When CaZn11Ge (space group C2/m) is calculated with r2SCAN meta-GGA, the Drude plasma frequency is 5.58 eV, the RMS Fermi velocity is 8.81 ×10⁵ m/s, the product of electrical resistivity ρ and carrier mean free path λ is 15.1 ×10⁻¹⁶ Ω m², the ħω_p,min is 4.94 eV, the plasma frequency along the direction where it is highest is 6.60 eV and the ρ_0λ along the best axis is 11.3 ×10⁻¹⁶ Ω m².